DFT results

zirconium molybdate (space group Pmn2_1, #31), +1.6% biaxial strain in the (001) plane by r2SCAN meta-GGA => lowest optical phonon frequency at Γ (imaginary shown as negative) 38.80 1/cm, ⟨ε_∞⟩ 3.406, isotropically averaged refractive index n(λ → ∞) 1.845